{"formula": "fluorinated rutile SnO₂(110) (9.3 F/nm²)", "case": "reaction Sn(NH3)* + 4 F* → Sn vacancy + SnF4(NH3)(g) at a top Sn atom (originally bonded to 5 O and 1 F), surface area of 1.29 nm² per cell", "xc": "RPBE//r2SCAN+rVV10", "remark": "not checked against measurements; a state may be metastable; sensitive to the slab's thickness", "desorption energy of the etch product [eV]": 1.97}